According to MS0, C14H8N2Se3 in Pca2_1 (pressurized to 8 GPa) has an electron effective mass m* of 1.79 mₑ.

At the DFT (PBEsol) level, high tridymite (silicon dioxide) ([11-20]–[0001] shear strain: +1.5%) (remark: doubtful) shows a harmonic mean of the directional hole effective masses of 1.458 mₑ.

According to AM05, chalcopyrite silver aluminium sulfide in I-42d ((100)-plane biaxial strain: +2%, cell clamped out of plane) has an elastic strain energy of 7.203 meV per atom and an average of the two in-plane principal stresses (tension taken as positive) of 2.744 GPa.

According to hybrid DFT (HSE06), MgAg2SnTe4 in Ama2 has an atomic volume of 33.7 Å3/atom.

According to DFT (r2SCAN), Au4Sc3 in I4/mmm has a compression modulus of 105 GPa.

At the hybrid DFT (HSE06) level, VTaMgO6 in Cm (remark: doubtful) shows an electron effective mass m* of 2.41 mₑ.

According to DFT (r2SCAN), CoPb2TeO6 in R-3 (+3.6% axial strain along [0001] at fixed cross-section) has a total magnetic moment per atom of 0.30 μB/atom.

According to hybrid DFT (HSE06), cadmium diarsenide in I4_122 has an optical absorption threshold at 10 per micron of 2.189 eV, a reflectance at 589 nm of 37.09 %, a real part of the complex refractive index at 589 nm of 4.080, an extinction coefficient k at 589 nm of 0.371, a real part of the complex refractive index at 193 nm of 1.444 and an extinction coefficient k at 193 nm of 2.314.

According to DFT (r2SCAN), Zr2Ir3CuSi4 in P-4m2 (+1% biaxial strain in the (001) plane) has a lattice parameter a of 3.965 angstrom, a c of 9.920 angstrom, a density of 9.957 g/cm3, a mean NN distance of 2.476 angstrom, a shortest bond length from Si to its first coordination sphere of 2.311 angstrom and a d_max from Si to its first coordination shell of 2.395 angstrom.

At the PET-OMat-S (machine-learned potential) level, NiPt4Fe4 in I4/mmm shows an atomic volume of 13.7 Å3/atom.

At the PET-MAD-S 1.6 (machine-learned potential) level, CuS in P63/mmc shows an energy per atom referenced to the C2/m structure of 57.60 meV per atom.

According to DFT (LDA), ordered Cd0.5Zn0.5Te in P3m1 has an atomic volume of 30.7 Å3/atom.

At the DFT (r2SCAN) level, Hg3Cd3SSe5 in P3m1 shows a density of 6.580 g/cm3, a mean NN distance of 2.641 angstrom, a lattice parameter a of 4.331 angstrom, a c of 21.22 angstrom and an average Hg-site bond length (4 nearest neighbors) of 2.649 angstrom.

According to PBEsol+SOC, ferric phosphate in C2 has a total magnetic moment per atom of 0.00 μB/atom.

According to DFT (PBEsol), Nb2Ta2SiC2 in R3m (ordered R3m structure with 29% unlike-atom pairs) has a mean density of states in a window of roughly ±0.4 eV centred on E_F of 0.598 states/eV per atom and a relative energy taking the R3m atomic ordering with 43% unlike-species pairs as zero of -6.650 meV per atom.

At the hybrid DFT (HSE06) level, SnSi2O4 in Pmc2_1 shows a calculated bandgap of 0.00 eV.

At the DFT (r2SCAN) level, Ba2MgUO6 in Fm-3m (+2% biaxial strain in the (111) plane) shows an elastic strain energy of 8.277 meV per atom and an average of the two in-plane principal stresses (tension taken as positive) of 4.374 GPa.

According to SevenNet-0 (machine-learned potential), Tl2Cu2TiSe4 in C2/m has an atomic volume of 23.0 Å3/atom.

According to vdW-DF-cx, Mo2RuSiN2 in P4mm has a mean density of states in a window of roughly ±0.2 eV centred on E_F of 0.810 states/eV per atom.

At the optPBE-vdW level, MoWNbS6 in Cm (fixed NbWMoSe6 cell) shows a mean density of states in a window of roughly ±0.2 eV centred on E_F of 0.270 states/eV per atom.

At the GFN1-xTB (tight binding) level, Bi2Se2Te in R3m (biaxially strained by +3% in the (0001) plane) shows an elastic strain energy of 9.155 meV per atom and an average of the two in-plane principal stresses (tension taken as positive) of 1.804 GPa.

At the DFT (LDA) level, Pt2CoMo in P4/mmm shows a mean density of states in a window of roughly ±0.2 eV centred on E_F of 1.508 states/eV per atom, a ⟨v_F⟩ of 2.451 10⁵ m/s, a spin polarisation in the vicinity of the Fermi level of 5.06 % and a largest local spin magnetic moment μ_spin of 0.358 μB.

According to HSEsol, Pd3Se2 in R32 (remark: without LO-TO splitting) has a highest Γ-point phonon frequency of 231 1/cm.

According to PET-OMat-S (machine-learned potential), Zr3MgN4 in Pm-3m has an aggregate compressional wave velocity V_P of 8.349 km s⁻¹, a v_t (polycrystal) of 5.041 km s⁻¹ and a Debye temperature derived from elastic moduli of 729.3 K.